Formula, System, Functional, Remark, Result
"ZrSSe on PtSe2 with the Se plane at the interface (Se-Zr-S upward), AbC AbC stacking", "bottom-up stacking notation, uppercase anions, strained into a commensurate 1×1 cell", rev-vdW-DF2, not checked against measurements; sensitive to the choice of valence shells, interlayer spacing between the facing atomic planes 2.858 Å
"AbBcA BaCcB configuration of double-layer In2S3 (α-In2Se3 structure type, outer cations tetrahedral, inner cations octahedral)", "under 8 GPa of vertical compressive stress, atomic planes lettered upward, capitals mark anions", optB86b-vdW, "not checked against measurements; a layer's own planes slip at some shifts, so it may keep its form only by symmetry", interlayer spacing between the facing atomic planes 2.267 Å; electrostatic potential step (vacuum above minus below) 29.6 mV; interlayer shear mode of rigid layers 33.4 cm-1; interlayer breathing mode of rigid layers 55.6 cm-1; mean electrostatic potential at the upper layer's atoms minus the lower's 27.8 mV
bilayer of WSiGeN4 (N-Si-N-W-N-Ge-N from the bottom) in AbBcBbA CbBaBbC stacking, "bottom-up stacking notation, uppercase anions", r2SCAN+rVV10, -, interlayer spacing between the facing atomic planes 3.035 Å; interlayer shear mode of rigid layers 8.8 cm-1; interlayer breathing mode of rigid layers 25.4 cm-1
bilayer of H-WSeTe (Se-W-Te from the bottom) in AbA BcB stacking, "bottom-up stacking notation, uppercase anions", optB86b-vdW, not checked against measurements; sensitive to the choice of valence shells, interlayer spacing between the facing atomic planes 3.297 Å
parallel bilayer of GaSe-type AlS on PtS2 in AbC AbbA stacking, "bottom-up stacking notation, uppercase anions, strained into a commensurate 1×1 cell", LDA, not checked against measurements, interlayer spacing between the facing atomic planes 2.836 Å; electrostatic potential step (vacuum above minus below) 331.9 mV; interlayer shear mode of rigid layers 24.0 cm-1; interlayer breathing mode of rigid layers 32.7 cm-1
an antiparallel bilayer of CdI2-type ZnBr2 on HfSe2 in AbC AcB stacking, "sites lettered from the bottom, anions in capitals, strained to a common lattice", r2SCAN+rVV10, not checked against measurements, interlayer spacing between the facing atomic planes 3.223 Å; electrostatic potential step (vacuum above minus below) 101.9 mV; interlayer breathing mode of rigid layers 27.5 cm-1; electron transfer from the lower layer to the upper -2.40 ×10¹² cm⁻²
"antiparallel (AP) GaSe-type AlSe bilayer, stacked AbbA BaaB from bottom to top", "bottom-up stacking notation, uppercase anions", rev-vdW-DF2, not checked against measurements; sensitive to the choice of valence shells, interlayer spacing between the facing atomic planes 3.299 Å
bilayer of GaSe-type GaInS2 (S-In-Ga-S from the bottom) on GaSe in AbbA BaaB stacking, "bottom-up stacking notation, uppercase anions, strained into a commensurate 1×1 cell", LDA, not checked against measurements, interlayer spacing between the facing atomic planes 3.024 Å; electrostatic potential step (vacuum above minus below) 279.7 mV; interlayer shear mode of rigid layers 14.0 cm-1; interlayer breathing mode of rigid layers 27.7 cm-1